Computed values

According to optB88-vdW, the Sc2In2AlN5(0 1 0) surface [Imm2] (4.5 Å slab) (remark: doubtful: it includes the strain energy of another functional's geometry) has a surface energy per unit area of 1.02 J m-2.
At the PBE0 level, a neutral Ge vacancy in Mg4SiGe [P4/mmm] (24-atom cell) (remark: doubtful: a missing or small moment may come from starting with too little spin, or none) shows a total magnetization of the cell of 0.000 μ_B and a highest spin moment of any atom of 0.000 μ_B.
At the r2SCAN+D3(BJ)-ATM level, a neutral Pt monovacancy in YPtGa3 [I-4m2] (25-atom cell, μi = μi(pure element)) (remark: doubtful: it includes the strain energy of another functional's geometry) shows an E_form of 2.06 eV.
At the DFT (LDA) level, a neutral Si-on-Ge antisite defect in Si4GeC3 [P-43m] (32 atoms per supercell) (remark: doubtful) shows a density of states within about 0.4 eV of the Fermi energy of 0.101 states/eV per atom.
At the DFT-PBEsol level, SrCaSi4 [P2/c] (remark: doubtful) shows a density of states within about 0.4 eV of the Fermi energy of 0.280 states/eV per atom.
At the DFT-PBE level, Cd on the Ag site in Ag3Li3Ga2 [P-6m2] (on 1 of 9 sublattice sites) shows a density of states within about 0.4 eV of the Fermi energy of 0.336 states/eV per atom.
At the DFT (r2SCAN) level, LiPd5PtCd [P4/mmm] shows a density of states within about 0.4 eV of the Fermi energy of 0.759 states/eV per atom and a LiPt6Cd–LiPd6Cd mixing energy (P4/mmm endmembers as reference) of -22.31 meV atom⁻¹.
According to DFT-PBEsol, a neutral In monovacancy in L12 Ag3In (32 atoms per supercell) has an average outward displacement of the defect's nearest neighbors of -0.053 angstrom and a displacement d_max of the most displaced host atom of 0.053 angstrom.
At the DFT-PBEsol level, the (110) surface of B2 MnPd [Pm-3m] (4.3 Å film) (remark: not the ground state) shows a density of states within about 0.2 eV of the Fermi energy of 0.485 states/eV per atom and a spin polarization P close to the Fermi level of -42.67 %.
At the DFT-PBE level, Al2NP [P3m1] shows an a-axis lattice constant of 3.489 angstrom, a lattice parameter c of 5.795 angstrom, a ρ of 2.689 g/cm3, a ⟨dNN⟩ of 2.038 angstrom and a min. internuclear distance of 1.911 angstrom.
According to DFT-PBE, Cs2NO8I [I-4m2] has a cell volume per atom of 22.1 Å^3/atom.
At the DFT-PBE level, the (001) surface of tetragonal scheelite BiVO4 [I41/a] (5.8 Å film) shows a calculated minimum direct energy gap of 2.708 eV.
According to hybrid DFT (HSE06), ordered Sn0.125Si0.875 [P-4m2] has a calculated widest band gap in the vicinity of the Fermi level of 0.883 eV and a calculated E_LUMO − E_HOMO of 0.883 eV.
At the DFT-PBE level, MgTaNbO6 [P42nm] shows a heat of formation of -2.81 eV/atom.
According to DFT-PBEsol, NaLiNb2O6 [R3] has an a-axis lattice constant of 5.342 angstrom and a lattice parameter c of 13.81 angstrom.
According to DFT-PBE, the ordered Hf0.5Zr0.5O2(1 0 0) surface [Cmmm] (10.2 Å slab) has an electron affinity χ of 4.55 eV.